DFT results

With r²SCAN molecular dynamics, we obtain for one impact of a neutral 25 eV He atom on clean (100) surface of tungsten (incidence along the surface normal, impact parameter 0.70 Å with respect to first-layer W and 1.64 Å with respect to W at 1.5 Å depth, surface temperature 0 K, depth counted downward from the top host atom) (remark: one trajectory, not a mean) a projectile depth at 0.4 fs of -3.42 Å, a projectile depth at 2.2 fs of -2.77 Å, a projectile depth at 4.1 fs of -2.12 Å, a projectile depth at 6 fs of -1.47 Å, a projectile depth at 8.1 fs of -0.84 Å and a projectile depth at 8.6 fs of -0.75 Å.
Calculations on the reaction CH$_3$O(a) → HCHO(a) + H(a) on δ-Ni$_2$Si(100), Ni termination, b < a < c axis convention with optB88-vdW//rev-vdW-DF2 (remark: the same calculation in rev-vdW-DF2 missed its lab check) yield an energy barrier for the surface reaction from the adsorbed initial state of 1.06 eV.
With detailed balance with unit sticking on optB88-vdW//rev-vdW-DF2, we obtain for Al(hfac)(CH3)2 adsorbed on Rh(211) (hfac: hexafluoroacetylacetonate) (remark: the same calculation in rev-vdW-DF2 missed its lab check on binding energies; some starts fell apart, so it may be short-lived) a log10 k$_{des}$ (s⁻¹) at 200 °C of -8.0, a log10 k$_{des}$ (s⁻¹) at 300 °C of -3.1 and a log10 k$_{des}$ (s⁻¹) at 400 °C of 0.2.
Calculations on the etch step *Zn + *OH + HCl(g) → *Zn-Cl + H2O(g) (HCl turning OH into H2O, with its Cl going to Zn; once the site has reacted with 1 HCl) on bare a-InGaZnO$_4$ (1.16 nm^2 surface supercell) with rev-vdW-DF2//r²SCAN+rVV10 (remark: not checked against measurements; one patch of a glass that a learned potential made) yield a reaction energy at infinite separation of both reactants and products of 0.39 eV.
With rev-vdW-DF2, we obtain for Mo(NH2)(PF3) adsorbed on Mo/N-terminated β-Mo2N(001) (remark: some starts fell apart, so it may be short-lived) a d(Mo_ads–N_surf), shortest of 2.06 Å, a minimum Mo-Mo bond length between adsorbate and surface of 2.33 Å, a d(P_ads–Mo_surf), shortest of 3.06 Å, a d(F_ads–Mo_surf), shortest of 2.31 Å, a d(N_ads–Mo_surf), shortest of 2.21 Å and a Mo-P bond length of the adsorbed species of 2.30 Å.
With r²SCAN + dilute-defect thermodynamics, we obtain for interstitial Si in LuSi (Cmcm) (remark: not checked against measurements) an effective defect formation energy in the stoichiometric compound at low temperature of 3.55 eV.
Calculations on the reaction HCl* → Cl* + H* on Si-terminated CoSi2(111) precovered with 8.1 Cl per nm² (1.12 nm² cell) with optB88-vdW//rev-vdW-DF2 (remark: the same calculation in rev-vdW-DF2 missed its lab check on clean surfaces' barriers; the surface itself rearranges; the barrier may be too high, as the path starts above the reactants' lowest state) yield an energy barrier for the surface reaction from the adsorbed initial state of 1.89 eV and an E$_a$ of the reverse step, with the products adsorbed apart as the reference of 1.28 eV.
Calculations on an isolated Ti⁰–Xe⁰ atom pair (lowest electronic state found, classical scattering, repulsive part of the potential, vs. center-of-mass energy) with scalar-relativistic MP2 (remark: not checked against measurements; less sure, as one determinant describes the pair poorly) yield a σ$_m$ at 100 eV of 4.96 Å², a σ$_m$ at 300 eV of 2.97 Å², a σ$_m$ at 1000 eV of 1.50 Å² and a σ$_m$ at 3000 eV of 0.764 Å².
Calculations on polar orthorhombic (Pca21) ZrO2 with Sr on 3.12% of the cation sites and compensating vacancies on 1.56% of the O sites ((111) film at -2% biaxial strain, one quasi-random Zr31SrO63 cell) with r²SCAN+rVV10 yield a mass per unit volume of 6.102 g/cm^3 and an effective polar vibrational mode frequency of 312 cm-1.
With HSE06 on r²SCAN geometries, we obtain for the Si primary knock-on atom (PKA) in elemental silicon (Si) (No. 227) (single 11.9 eV recoil event, 4 Si nearest neighbours, 144-atom supercell at 0 K, initial velocity ~3° from [-2-1-1] and 59° from the vector to one of those neighbours, aimed to miss the Si atom 4.4 Å ahead by 0.8 Å) (remark: not checked against measurements) an excess potential energy ΔE$_{pot}$ over the pristine lattice at the trajectory's highest-energy snapshot of 11.24 eV.
Calculations on an O atom (bonded to 2 In and 2 Ga at 1.86 to 2.31 Å) in a-InGaO (In:Ga = 1:1) (non-defective cell, melt-quench realization 2) with HSE06 on r²SCAN geometries (remark: such values missed their lab check; a learned potential made the glass) yield an oxygen-17 quadrupolar coupling C_Q of 2.79 MHz.
Calculations on the etch step *HfCl2 + *O + HF(g) + H2O(g) → *HfCl2-F + *O-H + H2O(g) (HF splitting its H-F bond over HfCl2 and O, with H2O as the proton's relay) on monoclinic HfO$_2$(-111) after chlorination, carrying 2.3 terminal Cl/nm² and 6.9 bridging Cl/nm² (at a site where one Hf atom starts bonded to O at 1.98, O at 2.03, O at 2.06, O at 2.17, O at 2.31, Cl at 2.42, Cl at 2.73 Å, 1.31 nm² cell) with ωB97M-V//r²SCAN+rVV10 (remark: not checked against measurements; a barrierless path may exist; a higher saddle may lie on the way; includes the strain of a crowded layer) yield an activation energy E$_a$, referenced to the adsorbed state of 1.21 eV, a transition state energy with respect to the separated reactants of 0.38 eV and a reverse barrier height referenced to the adsorbed products of 0.10 eV.
With r²SCAN (VASP), we obtain for Sn_In at the (111) intrinsic stacking fault in indium(III) phosphide (InP) (No. 216) (charge state +1) a Bader charge of Sn at the site nearest the fault plane of 1.0 e, a closest tin–phosphorus contact at the position nearest the plane of the fault of 2.540 Å, an off-center displacement of Sn at the site closest to the fault plane of 0.00 Å, a Bader charge of Sn far from the fault of 1.0 e, a shortest Sn–P bond length far from the fault of 2.541 Å and a Sn off-site displacement (far from the fault plane) of 0.00 Å.
Calculations on the aqueous-phase ligand exchange [Ni(H$_2$O)$_6$]²⁺ + C$_3$H$_3$N$_2$⁻ → [Ni(C$_3$H$_4$N$_2$)(OH)(H$_2$O)$_4$]⁺ + H$_2$O (ligand, in any protonation state: imidazole) with PBE0-D3(BJ)/SMD//B3LYP-D4 with no outer waters (remark: the same calculation in ωB97M-V/SMD missed its lab check; the method's mean absolute error on like measurements is 8.8 log units) yield a log₁₀ K$_{bind}$ (25 °C) of 11.3.
With HSE06 on r²SCAN geometries, we obtain for an In atom (bonded to 5 O; 2.20 Å from the defect) at an O vacancy (charge +2; the missing O was bonded to 2 In and 2 Zn; nearest metals In at 2.2 Å, Zn at 2.5 Å, Zn at 2.5 Å, In at 2.7 Å and In at 3.2 Å) in a-InZnO (In:Zn = 1:3) (remark: such values missed their lab check, which had only other elements; a learned potential made the glass) a C_Q(¹¹⁵In) of 278 MHz.
With a collision-limit estimate on r²SCAN-D4//PBE0-D3(BJ), we obtain for the gas-phase reaction BCl3(thf) → BCl3 + THF (thf: tetrahydrofuran) (remark: not checked against measurements) a log10 of the upper-bound first-order rate constant (s⁻¹) in the high-pressure limit at 200 °C of 11.3 and a log10 of the upper-bound first-order rate constant (s⁻¹) in the high-pressure limit at 300 °C of 12.5.
With r²SCAN+rVV10, we obtain for dicobalt hexacarbonyl tert-butylacetylene adsorbed on 4H-SiC(0001), with one H on each top Si atom (non-dissociative adsorption, θ = 0.64 nm⁻²) a Bader charge on the adsorbate (net, positive for electron loss) of -0.04 e and an adsorption-induced vacuum level shift of 0.19 eV.
Calculations on P_Mo defect 1.2 Å beneath the Si-terminated hexagonal MoSi$_2$(10-11) surface (relaxed P position: off-site) with rev-vdW-DF2 (remark: this method missed its lab check on pure metals; a host atom moved far off its site) yield an E$_{form}$(P_Mo) with respect to PH$_3$(g) − 3/2 H$_2$(g) and solid Mo of 1.25 eV and an impurity segregation energy, E(this site) − E(same site type 4.6 Å deep) of -2.60 eV.
With r²SCAN-D4//ωB97X-D3(BJ), we obtain for the SbH(NH$_2$)⁺ + H + 2e⁻ channel in electron ionization of gaseous SbH$_2$(NH$_2$) (remark: not checked against measurements) a 0 K thermochemical threshold energy of 9.93 eV.
Calculations on the reaction Cl* + H* → HCl(g) (recombinative desorption) at neighbouring atoms of two dimers in one row (Si-Cl and Si-H) on H-passivated Si(001)-2×1, except at the reaction site, with a single Sb atom in the closest non-bonded top-layer site of the same type (no H on Sb, 2.36 nm² surface cell) with transition-state theory on HSE06-D3(BJ)//r²SCAN+rVV10 (remark: r2SCAN+rVV10 missed its lab check on barriers; the products lie above the transition state) yield a decadic logarithm of the kinetic constant for passing over the barrier, k in s⁻¹, at 400 °C of -7.9, a decadic logarithm of the kinetic constant for passing over the barrier, k in s⁻¹, at 600 °C of -2.9, a decadic logarithm of the kinetic constant for passing over the barrier, k in s⁻¹, at 800 °C of 0.3 and a decadic logarithm of the kinetic constant for passing over the barrier, k in s⁻¹, at 1000 °C of 2.5.
With DFT-HSE06, we obtain for BaAl2Si2 (I4/mmm) (r2SCAN structure) a product of bulk resistivity and electron mean free path for current along a, with constant mean free path of 41.6 ×10⁻¹⁶ Ω m², a ρ₀λ product along c (constant mean free path approximation) of 48.6 ×10⁻¹⁶ Ω m² and a ρλ product (constant mean free path, from the direction-averaged conductivity) of 43.7 ×10⁻¹⁶ Ω m².
Calculations on the gas-phase silylation Co(tmeda)Cl2 + SiH4 → Co(tmeda)(SiH3)Cl + HCl (tmeda: tetramethylethylenediamine) with r²SCAN-D4//ωB97X-D3(BJ) (remark: not checked against measurements; the saddle lies below the separated products) yield a quartet-path enthalpy barrier at 298 K measured from the separated reactants of 124.0 kJ mol⁻¹.
Calculations on the reaction SiHCl3(g) → SiHCl2* + Cl* (dissociative adsorption) at the two atoms of one dimer (bare Si and bare Si) on H-passivated Si(001)-2×1, except at the reaction site, with a single Sn atom in the closest non-bonded top-layer site of the same type (periodic surface cell, 2.36 nm²) with r²SCAN+rVV10 (remark: this method missed its lab check on barriers) yield an E$_a$ (relative to the adsorbed state) of 0.17 eV, an E$_{TS}$ relative to separated reactants of -0.20 eV, an activation energy of the reverse reaction of 2.23 eV and an overall activation energy, largest rise from any state to a later one of 0.17 eV.
With rev-vdW-DF2, we obtain for the saddle-point configuration for an inward H hop at the Al-terminated RuAl(100) surface (1.4 H atoms per nm², between the lowest-energy surface and subsurface (depth ≤ 2.15 Å) sites) a greatest distance moved by a host atom of 0.17 Å and a host-lattice strain energy of 0.34 eV.